Simulation summary

Formula; Symmetry; System; Functional; Calculated band gap [eV]
Zn2Co3Hf; P4/mmm, No. 123; on the lattice of VCo3Zn2; HSEsol; 0.0